According to HSE06 on r²SCAN geometries, an O atom (bonded to 2 In and 1 Ga; 3.60 Å from the defect) at interstitial H (charge -1; as a hydroxyl; nearest metals Ga at 2.4 Å, Ga at 2.5 Å, Ga at 2.7 Å, In at 2.8 Å and Ga at 2.9 Å) in non-crystalline InGaZnO4 (remark: such values missed their lab check; a learned potential made the glass; it may ionize in a larger cell; metals trap two of the electrons, and in HSE06 such forms are almost never as stable as charge +1; the sign means little, as η is near 1) has a quadrupole coupling C_Q of ¹⁷O of 4.62 MHz. At the DFT (PBEsol) level, rock-salt hafnium(III) nitride (r2SCAN structure) shows a product ρλ of resistivity and mean free path (constant mean free path) of 6.55 ×10⁻¹⁶ Ω m². According to HSE06 on r²SCAN+rVV10 geometries, charge-compensated Gd/Ce co-doped polar orthorhombic Hf0.5Zr0.5O2 (Pca2_1) with Gd on 12.5% and Ce on 6.25% of cation sites and vacancies on 3.12% of O sites (stress-free, one quasi-random Hf13Zr13Gd4Ce2O62 cell, lowest unconstrained path found for polarization reversal in 32 formula units) (remark: not checked against measurements; the polar phase is strongly distorted; a more distorted form of the stress-free polar phase is lower) has a switching barrier of 72.7 meV per formula unit. At the transition-state theory on HSE06-D3(BJ)//r²SCAN+rVV10 level, diethyl sulfide adsorbed on amorphous SiO2 with 4.1×10¹⁴ OH/cm² (1.45 nm² cell) (remark: not checked against measurements; one patch of a glass that a learned potential made; the slab has a lower form) shows a Arrhenius activation energy of molecular desorption (250 °C) of 0.98 eV, a log10 of the rate constant of molecular desorption in s⁻¹ (150 °C) of 4.4, a log10 of the rate constant of molecular desorption in s⁻¹ (250 °C) of 6.6, a log10 of the rate constant of molecular desorption in s⁻¹ (350 °C) of 8.1 and a log10 of the rate constant of molecular desorption in s⁻¹ (450 °C) of 9.2.